DFT results

When the (001) surface of orthorhombic GaWTaB$_{2}$ [Pmmn] is calculated with r2SCAN, the adsorption energy of the undissociated H$_{2}$O molecule with the r²SCAN meta-GGA is -0.48 eV.
When monoclinic Ti$_{15}$S$_{16}$ [Cm] is calculated with PBEsol, the E$_{f}$ is -1.59 eV/atom.
When W2Be3Si [P4332] is calculated with r2SCAN, the average volume per atom is 10.9 Å^3/atom.
When Zn4Re2Te3O20 [P-3] is calculated with r2SCAN+rVV10, the average volume per atom is 12.4 Å^3/atom.
When Gd3Si6N11 [P4bm] is calculated with PBEsol, at the ground state's structure, the estimated energy of the trivalent cerium 5d state below the bottom of the conduction band is 0.67 eV.
We ran r2SCAN+rVV10 on rhombohedral Zr$_{2}$Hf$_{2}$Y$_{3}$CsN$_{8}$ [R$\bar{3}$m] and found that its K$_{0}$ is 175 GPa.
We ran r2SCAN on the (110) surface of Pt3Cd [Pm-3m] and found that its work function φ is 4.85 eV.
When Ge5Sb2Te5 [P3m1] is calculated with r2SCAN, the average volume per atom is 28.9 Å^3/atom.
We ran r2SCAN on Ta5C4N [I4/m] and found that its shear modulus μ is 211 GPa and its modulus of elasticity in tension is 522 GPa.
We ran HSEsol on LiPa3O8 [Pm-3m] and found that its E$_{f}$ is -3.69 eV/atom.
When the (001) surface of monoclinic ZrHf$_{2}$ScC$_{2}$N$_{2}$ [P2$_{1}$/m] is calculated with RPBE (remark: on (001), next to N and Zr), the E$_{a}$(H$_{2}$(g) dissociative adsorption, RPBE) is 0.82 eV, the RPBE energy of the H$_{2}$ dissociation transition state relative to the gas-phase molecule and clean surface is 0.82 eV and the final-state energy E$_{FS}$ for H$_{2}$ dissociation (adjacent fragments, RPBE) is 0.67 eV.
When triclinic Hf$_{3}$In$_{3}$CuNa$_{2}$S$_{12}$ [P$\bar{1}$] is calculated with HSE06, the theoretical energy band gap is 2.10 eV.
When the (111) surface of antiperovskite InLa$_{3}$N is calculated with r2SCAN, the γ$_{surf}$ is 1.05 J/m².
When a H$_\text{i}$ center in 2H-SnS$_{2}$ is calculated with r2SCAN+rVV10, against HSE06's band edges, the deepest defect level measured from the nearest band edge is 0.36 eV, the donor ionization energy is 0.36 eV and the formation energy of interstitial H⁺ with the Fermi level at the valence band maximum is -0.46 eV.
When monoclinic Cd$_{31}$CmPTe$_{23}$S$_{8}$ [Cm] is calculated with r2SCAN+rVV10, the average volume per atom is 31.9 Å^3/atom.
When tetragonal Co$_{2}$Nd$_{2}$KSi$_{2}$ [I4/mmm] is calculated with r2SCAN+rVV10, the crystal density is 4.72 g cm⁻³, the energy relative to competing phases is 79 meV/atom and the density of states at the Fermi level is 0.41 per eV per atom.
We ran r2SCAN on monoclinic HfAu$_{2}$CaO$_{4}$ [P2/m] and found that its shear modulus μ is 36 GPa and its modulus of elasticity in tension is 99 GPa.
We ran r2SCAN on the (110) surface of La2Ce2O7 [Fd-3m] and found that its γ$_{surf}$ is 0.97 J/m².
We ran r2SCAN+rVV10 on cubic PaCsO$_{3}$ [Pm$\bar{3}$m] and found that its K$_{0}$ is 146 GPa.
We ran r2SCAN on orthorhombic Ga$_{37}$Zn$_{17}$Nb$_{9}$Ti$_{9}$ [Immm] and found that its net magnetization is 0.00 μB/atom.
When trigonal GaFe$_{8}$ [P$\bar{3}$m1] is calculated with r2SCAN, the average volume per atom is 11.8 Å^3/atom.
We ran r2SCAN+U on rhombohedral Mn$_{3}$Si$_{2}$O$_{25}$P$_{6}$ [R$\bar{3}$c] and found that its site magnetic moment (max.) is 2.58 Bohr magnetons, its net magnetization is 0.00 T and its E(lowest non-FM order) − E(FM) is -7 meV per magnetic atom.
When orthorhombic Nb$_{3}$KO$_{8}$ [Cmcm] is calculated with HSE06, the theoretical energy band gap is 4.13 eV. Experiment gives it an optical gap of 3.06 eV (solid-state synthesis, photocatalyst powder).
When trigonal Ti$_{4}$Cd$_{2}$N$_{3}$ [P$\bar{3}$m1] is calculated with r2SCAN, the E$_{f}$ is -1.36 eV/atom.
When the (10$\bar{1}$4) surface of rhombohedral YBO$_{3}$ [R$\bar{3}$c] is calculated with r2SCAN, the γ$_{surf}$ is 0.92 J/m².
When tetragonal InAuCuTi [I$\bar{4}$m2] is calculated with HSE06, the crystal density is 10.40 g cm⁻³.
When rhombohedral Sn$_{7}$Cd$_{2}$Te$_{10}$ [R3m] is calculated with r2SCAN, the E$_{f}$ is -0.30 eV/atom.
We ran G0W0 from r2SCAN, before the exciton on monoclinic SnHf$_{2}$O$_{5}$ [C2/c] and found that its one-shot GW bandgap before subtracting the exciton binding energy is 3.97 eV.
We ran r2SCAN+U on monoclinic Mo$_{3}$O$_{8}$ [P2$_{1}$] and found that its site magnetic moment (max.) is 1.02 Bohr magnetons, its net magnetization is 0.00 T and its E(lowest non-FM order) − E(FM) is -8 meV per magnetic atom.
We ran r2SCAN on tetragonal W$_{10}$Pb$_{9}$BaO$_{40}$ [I$\bar{4}$] and found that its E$_{f}$ is -2.16 eV/atom.
We ran the study of a defect (r2SCAN, against HSE06's band edges) on a H$_\text{i}$ center in zinc-blende SiC and found that its formation energy of the defect with the Fermi level at mid-gap, under growth conditions that favour it is 2.40 eV.
When rhombohedral TlMg$_{6}$AlSn$_{8}$B$_{16}$O$_{48}$ [R$\bar{3}$] is calculated with r2SCAN, the crystal density is 4.77 g cm⁻³ and the atomisation energy per atom is 5.89 eV/atom.